* WC-type NbN in P-6m2, -2.4% biaxial strain in the (10-10) plane, other dimensions held: PBE lowest optical phonon at the zone centre (negative if imaginary) 549.8 cm⁻¹
* CdI2-type platinum(IV) oxide, +1.2% biaxial strain in the (0001) plane: PBE+D3(BJ) static dielectric constant 11.2
* LiAg2SbI6 in P4/m, tetragonal: SevenNet-l3i5+D3(BJ) (machine-learned potential) formation energy -0.44 eV per atom
* TaOCl3 in P42/mnm, at 1.5 GPa: r²SCAN+rVV10 volume 21.1 Å³ per atom